DFT results

1. Ga7P2Bi3Sb2 [R3m]: PET-MAD-S 1.6 (machine-learned potential) bulk modulus 50 GPa
2. TaW2MoP4 [C2]: DFT-PBEsol bulk modulus 242 GPa
3. Hf3In2Al [P4/mmm]: DFT-PBEsol bulk modulus 112 GPa
4. TiAg3Te4 [P-43m]: DFT-PBEsol bulk modulus 16 GPa
5. CuGa2Te4 [P-42m]: PET-OMat-S (machine-learned potential) bulk modulus 31 GPa
6. CaEuPdPtGe6 [Amm2]: PET-OMat-S (machine-learned potential) bulk modulus 76 GPa
7. HfTi2CuAu2Al3 [Amm2]: SevenNet-0 (machine-learned potential) bulk modulus 135 GPa
8. Ni8AgAu [P2/m]: SevenNet-0 (machine-learned potential) bulk modulus 150 GPa
9. Rh2ZnGa [P4/mmm]: hybrid DFT (HSE06) bulk modulus 201 GPa
10. TaW2Nb2 [I4/mmm]: DFT-PBEsol bulk modulus 237 GPa
11. IrAgCuAl [F-43m]: HISS bulk modulus 178 GPa
12. CaNi2Si [R-3m]: PET-OMat-S (machine-learned potential) bulk modulus 79 GPa